rock salt gallium(III) nitride, without spin polarization; DFT-r2SCAN; crystal density 7.42 g/cc; E_coh 3.99 eV/atom; vs lab value: GaN (wurtzite, P63mc): density = 6.1 g/cm³ (300 K), cohesive energy = 4.48 eV per atom